Calculated properties

compound; symmetry; system; functional; specific surface energy [J/m^2]
(0 1 0) monoclinic HgZn2Te3 surface; Cc; terminated by HgZnTe2 over Te; r2SCAN+rVV10; 0.35
(0 1 1) orthorhombic OsBr4 surface; Pbca; terminated by Br (out of OsBr3) over Br (out of OsBr3), OsBr2 (out of OsBr3), Br, OsBr2 (out of OsBr3) and Br; r2SCAN+rVV10; 0.17
(01-15) rhombohedral Hf2ZrN2 surface; R-3m; terminated by Hf over N; r²SCAN; 1.71
Sr4CaTe5; I4/mmm; (110) surface, ending in Sr4CaTe5 over Sr4CaTe5; r2SCAN+rVV10; 0.42
(1 1 -1) monoclinic CsSbO2 surface; C2/c; terminated by O over Sb; r²SCAN; 0.29
BaZnP2O7; P-1; (100) surface, ending in O over O and BaZnO; r²SCAN; 0.64
(1 1 0) cubic Lu3SnC surface; Pm-3m; terminated by half a plane of Lu over LuSnC; r²SCAN; 1.50
(1 1 0) tetragonal RuSn2 surface; I4/mcm; terminated by half a plane of Sn over Sn; r²SCAN; 0.95
(0 1 0) orthorhombic NH4LiSO4 surface; Pna21; terminated by H over H, NO and 2 H; r²SCAN; 0.29
(1 1 1) gamma′-Co4N surface; -; terminated by half a plane of N over 4 Co; r²SCAN; 1.99
SnSb2Te4; R-3m; (0001) surface, ending in Te over Sb; r2SCAN+rVV10; 0.16
(10-10) Ni3Sn-type LaAl3 surface; -; terminated by La over Al; r²SCAN; 1.02
MnCo4Ge6; I-42m; (001) surface, ending in 2 Ge over 2 Co; r²SCAN; 1.49
(10-14) rhombohedral VB3 surface; R-3m; terminated by B over V, B and B; r²SCAN; 2.81
(10-11) rhombohedral Ni3Ir2 surface; R-3m; terminated by half a plane of Ni over Ni and Ir; r²SCAN; 2.60
(1 0 -1) monoclinic La4Co2Sn5 surface; C2/m; terminated by Sn over La; r²SCAN; 0.82
(0 0 1) monoclinic Nb4RhPt3 surface; C2/m; terminated by half a plane of Pt over Nb, Pt, Nb and Rh; r²SCAN; 2.66
(0 1 0) monoclinic Sr2MnReO6 surface; P21/c; terminated by O over O; r²SCAN; 0.91
(0 1 0) β-MnB4O7 surface; -; terminated by O over 2 B, Mn, 4 O and 2 O; r2SCAN+U; 0.77
(1 1 0) tetragonal Ti2Rh surface; I4/mmm; terminated by Ti2Rh over Ti2Rh; r²SCAN; 2.29
(1 0 0) double perovskite Ba2MgUO6 surface; -; terminated by half a plane of Ba2O2 over MgUO4; r²SCAN; 1.08
(1 1 0) tetragonal ErZn12 surface; I4/mmm; terminated by half a plane of Zn over 2 Zn and 2 Zn; r²SCAN; 1.31
Mg2InPN4; Pmn21; (110) surface, ending in In over N; r²SCAN; 1.55
(01-111) rhombohedral Sr2N surface; R-3m; terminated by Sr over Sr, N and Sr; r2SCAN+rVV10; 0.65
(21-30) beta-CuI surface; P63mc; terminated by CuI over CuI; r2SCAN+rVV10; 0.34
(0 1 0) orthorhombic HgZnTe2 surface; Pmc21; terminated by Te over Zn; r2SCAN+rVV10; 0.35
(0 0 1) monoclinic TlGaI4 surface; P21/c; terminated by I over I; r2SCAN+rVV10; 0.17
(10-11) hexagonal NaPt3B surface; P6/mmm; terminated by half a plane of Na over 3 Pt; r²SCAN; 1.64
EuIrAl4Si2; P4/mmm; (001) surface, ending in half a plane of Eu over Si; r²SCAN; 1.08
(0 1 1) orthorhombic C8H6Br2CdN4 surface; Cmcm; terminated by 2 H over 4 H; r2SCAN+rVV10; 0.20
D022 NbAl3; I4/mmm; (112) surface, ending in NbAl3 over NbAl3; r²SCAN; 1.82
(0 0 1) orthorhombic BaMg2Pt surface; Cmcm; terminated by Mg over BaPt; r²SCAN; 0.68